DFT results

AuCu6Sn5 (space group No. 187), neutral point defect Cu_i, 36-atom cell by r2SCAN meta-GGA → largest shift of a host atom 0.324 Å
Cd8SSeTe6 (space group No. 160), neutral point defect Cd_i, 48-atom cell by r2SCAN meta-GGA → largest shift of a host atom 0.222 Å
LaSc3O6 (space group R3), neutral Cu interstitial, 40-atom cell by HSE06 hybrid DFT → largest shift of a host atom 0.283 Å
Zr3SSe5 (space group P3m1), neutral O interstitial, 36-atom cell by r2SCAN+D3(BJ) → largest shift of a host atom 0.962 Å
AsP3 (space group R3), neutral As interstitial, 36-atom cell by r2SCAN meta-GGA → largest shift of a host atom 2.090 Å
LiH2SeI (space group Pmma), neutral Li interstitial, 40-atom cell by r2SCAN meta-GGA → largest shift of a host atom 1.292 Å
Ti3Zn2N (space group P4132), neutral Ti vacancy, 24-atom cell by r2SCAN meta-GGA → largest shift of a host atom 0.177 Å
NaAuPbSe2 (space group No. 2), neutral point defect Se_i, 30-atom cell by r2SCAN meta-GGA → largest shift of a host atom 0.980 Å